DFT results

Q: What does r2SCAN+rVV10 give for orthorhombic K2CuBr3 (space group Pnma, No. 62)?
A: The electron effective mass m_e* along the b direction is 0.29 mₑ, the m_e* along c is 0.41 mₑ and the a-axis electron effective mass is 0.41 mₑ.

Task: estimate the r2SCAN+rVV10 result for beta-triniobium octachloride (space group R-3m, No. 166).
Answer: in-plane electron effective mass m*_ab 5.0 mₑ

Task: estimate the r2SCAN+rVV10 result for orthorhombic Na5TaS4Cl2 (space group Amm2, No. 38).
Answer: electron effective mass m_e* along the b direction 1.1 mₑ, m_e* along c 1.2 mₑ and a-axis electron effective mass 7.9 mₑ

Q: What does r2SCAN+rVV10 give for tetragonal C6H8FNO2 (space group P4_1, No. 76)?
A: The in-plane electron effective mass m*_ab is 4.1 mₑ and the m_e* along c is 3.2 mₑ.

Q: What does r2SCAN+rVV10 give for monoclinic C6H6BNO4 (space group P2_1/c, No. 14)?
A: The m_e* along c is 4.4 mₑ, the electron effective mass m_e* along the b direction is 12 mₑ and the electron effective mass perpendicular to the bc plane is 14 mₑ.

Q: What does r2SCAN+U+rVV10 give for tetragonal Rb2VBr4 (space group I4/mmm, No. 139)?
A: The in-plane electron effective mass m*_ab is 0.99 mₑ.

Q: What does r2SCAN+rVV10 give for TlHgScBr6 (space group P312)?
A: The in-plane electron effective mass m*_ab is 0.87 mₑ and the m_e* along c is 7.8 mₑ.

Task: estimate the r2SCAN meta-GGA result for rhombohedral Rb2LiNp3O12 (space group R-3m, No. 166).
Answer: in-plane electron effective mass m*_ab 27 mₑ

Task: estimate the r2SCAN meta-GGA result for tetragonal calcium tantalum oxynitride (CaTaO2N) (space group I4/mcm, No. 140).
Answer: in-plane electron effective mass m*_ab 0.81 mₑ and m_e* along c 0.19 mₑ

Task: estimate the r2SCAN+U result for monoclinic Mg3MnO2(BO3)2 (space group C2/m, No. 12).
Answer: electron effective mass m_e* along the b direction 4.0 mₑ and effective mass of electrons at an angle of 5° to the crystallographic c axis 21 mₑ

Task: estimate the r2SCAN+rVV10 result for triclinic C12H16Cl2N4O5 (space group P-1, No. 2).
Answer: conduction-band effective mass at 24° from [1−10] 8.7 mₑ, conduction-band effective mass at 15° from [110] 11 mₑ and electron effective mass m_e* at 8° from the (001) normal 23 mₑ

Task: estimate the r2SCAN meta-GGA result for trigonal BaZnSnF6 (space group P3, No. 143).
Answer: in-plane electron effective mass m*_ab 0.73 mₑ and m_e* along c 1.2 mₑ

Q: What does r2SCAN+rVV10 give for rhombohedral CsPCl6 (space group R-3m, No. 166)?
A: The in-plane electron effective mass m*_ab is 0.68 mₑ and the m_e* along c is 5.8 mₑ.

Q: What does r2SCAN meta-GGA give for orthorhombic KAuCO3 (space group Ibca, No. 73)?
A: The m_e* along c is 1.1 mₑ, the electron effective mass m_e* along the b direction is 2.2 mₑ and the a-axis electron effective mass is 4.9 mₑ.

Q: What does r2SCAN+rVV10 give for CsScP2Se3S4 (space group C2)?
A: The electron effective mass m* along a direction tilted 2° from the reciprocal axis a* is 0.43 mₑ, the electron effective mass m_e* along the b direction is 0.56 mₑ and the effective mass of electrons at an angle of 2° to the crystallographic c axis is 4.5 mₑ.

Task: estimate the r2SCAN+U+rVV10 result for monoclinic FeHfCl6 (space group C2/c, No. 15).
Answer: electron effective mass m_e* along the b direction 4.5 mₑ and a-axis electron effective mass 5.8 mₑ